Na on Hf's site in monoclinic HfO2 (space group P21/c) (charge -3, C1 symmetry, atom: the defect's Na, with 7 O as neighbours) was studied in DFT (r2SCAN), where its largest wavenumber from the one-atom partial Hessian (rest of the lattice frozen) equals 294 cm⁻¹, its second-highest vibrational wavenumber from the single-atom partial Hessian (all other atoms frozen) equals 282 cm⁻¹ and its Einstein wavenumber along the softest principal axis (all other atoms fixed) equals 250 cm⁻¹.